r2SCAN+rVV10 gives Ca2Pd3O8 (C2/m) a formation energy of -1.47 eV per atom.
DFT (r2SCAN) predicts that tetragonal TiScSb (P4/nmm, no. 129) has a formation energy of -0.81 eV per atom.
DFT (r2SCAN) predicts that rhombohedral Sc2SiTe (R-3m, no. 166) has a formation energy of -1.07 eV per atom.
DFT (r2SCAN) predicts that Sc3Rh2Ga9 (Immm) has a formation energy of -0.67 eV per atom.